DFT results

With r2SCAN+rVV10, we obtain for HfCl4 adsorbed on a full inhibitor layer of butanethiol (bound by BuSH → C4H9S* + ½ H2; 5.7 per nm²) on (0001)-oriented Ru with a (2×2) superstructure of hcp-bound O (one O per four surface Ru atoms) (1.76 nm² cell) a d_min(Hf_molecule–H_inhibitor) of 3.08 Å, a z-position of the precursor Hf relative to the top heavy atom of the undisturbed layer of 3.1 Å and a Q_Bader(adsorbate) of 0.01 e.
Calculations on HfCl4 adsorbed on a full inhibitor layer of (dimethylamino)trimethylsilane (bound by SiMe3(NMe2) + H* → SiC3H9* + C2H7N; 2.5 per nm²) on (101)-oriented α-cristobalite SiO2 with single ≡Si–OH groups at a surface concentration of 4.9 nm⁻² (1.63 nm² cell) with r2SCAN+rVV10 yield a d_min(Hf_molecule–H_inhibitor) of 2.95 Å, a z-position of the precursor Hf relative to the top heavy atom of the undisturbed layer of 2.1 Å and a Q_Bader(adsorbate) of 0.00 e.
Calculations on tetrakis(dimethylamido)hafnium adsorbed on a full inhibitor layer of aniline (bound by aniline + OH* → C6H6N* + H2O; 4.6 per nm²) on OH-covered m-HfO2(-111) (terminal hydroxyls: 2.3 nm⁻², bridging hydroxyls: 2.3 nm⁻²) (1.31 nm² cell) with r2SCAN+rVV10 yield a d_min(Hf_molecule–H_inhibitor) of 3.01 Å, a z-position of the precursor Hf relative to the top heavy atom of the undisturbed layer of 3.7 Å and a Q_Bader(adsorbate) of 0.01 e.
Calculations on HfCl4 adsorbed on a full inhibitor layer of butanethiol (bound by BuSH → C4H9S* + H*; 3.6 per nm²), less one molecule per cell, on clean CoSi2(111) whose top three atomic planes are Si, Co and Si, in that order (1.10 nm² cell) with r2SCAN+rVV10 yield a d_min(Hf_molecule–H_inhibitor) of 2.84 Å, a z-position of the precursor Hf relative to the top heavy atom of the undisturbed layer of -0.8 Å and a Q_Bader(adsorbate) of -0.03 e.
Calculations on HfCl4 adsorbed on a full inhibitor layer of butylphosphonic acid (bound by BuPO3H2 → PC4H10O3* + ½ H2; 5.2 per nm²) on bare cubic TaN(100), distorted (1.54 nm² cell) with r2SCAN+rVV10 (remark: includes a change in the slab's buckling; the ideal slab's distortion is peculiar to this cell) yield a d_min(Hf_molecule–H_inhibitor) of 3.21 Å, a z-position of the precursor Hf relative to the top heavy atom of the undisturbed layer of 1.6 Å and a Q_Bader(adsorbate) of -0.09 e.